DFT results

Task: estimate the PBE+D3(BJ) result for aluminum chloride (space group C2/m) (P = 4 GPa).
Answer: electron effective mass 0.77 m_0

Task: estimate the mBJ result for BaCaSn2O6 (space group P4/mmm).
Answer: electron effective mass 0.27 m_0